Computed values

clean W(110) surface after uptake of 7.1 H atoms/nm², A = 0.85 nm² per surface cell
functional: r2SCAN+rVV10
remark: from a provisional projection
⟨ICOHP⟩ of intact W–W back bonds, before modification, surface W sites taking up 1 added H: -2.60 eV
average back-bond ICOHP to W after surface modification (unbroken bonds, surface W with 1 added H): -2.53 eV